First-principles data

3C-SiC in F-43m, Zn on C's site, charge +4, Zn relaxed off the site, like an interstitial beside a vacancy, no free-carrier scattering / HSE06 (partly with r²SCAN force constants) + T-matrix and Boltzmann transport (remark: the same calculation in r2SCAN missed its lab check on dopants that give free carriers; the defect's scattering is probably a little low; may not be converged in the phonon mesh; from a small supercell, whose images affect the defect strongly) / 300 K lattice thermal conductivity at a defect density of 1E17 cm-3 536 W/m-K / phonon heat conductivity for 1 × 10¹⁸ defects per cubic centimetre at room temperature 503 W/m-K / phonon contribution to the thermal conductivity at room temperature with 1 × 10¹⁹ defects per cm³ 368 W/m-K / κ_ph (T = 300 K, N_def = 1 × 10²⁰ cm⁻³) 171 W/m-K
lone Sb adatom at a step of Mo(110) whose edge runs along a close-packed row / r²SCAN+rVV10 (remark: this method missed its lab check on barriers; the slab's magnetism may be an artefact) / hopping activation energy on the upper side of the step, on the terrace 0.635 eV / step-edge diffusion barrier (hopping along the step's foot) 0.531 eV / step-descent barrier by hopping, from the upper step edge 0.890 eV / excess energy of the hop-down transition state over the terrace-hop transition state 0.533 eV / step-down diffusion barrier via atomic exchange, relative to the upper-edge site 1.036 eV / ES barrier for descent by exchange, E_saddle(step) − E_saddle(terrace) 0.678 eV
polar orthorhombic (Pca21) ZrO2 with Gd on 3.12% of the cation sites, Sc on 3.12% of the cation sites and compensating vacancies on 1.56% of the O sites, stress-free, one quasi-random Zr30GdScO63 cell / HSE06 on r²SCAN+rVV10 geometries (remark: not checked against measurements; 4f levels left out) / computed VBM–CBM gap (counting any defect levels) 4.94 eV
clean InAs(110) surface, reaction Al (adatom) + In (top layer) → Al (top layer) + In (adatom) (an adatom's exchange into the top layer), 1.57 nm² cell / rev-vdW-DF2//r²SCAN+rVV10 (remark: not checked against measurements; its electronic state is in doubt) / reaction energy, E(products) − E(reactants) -0.83 eV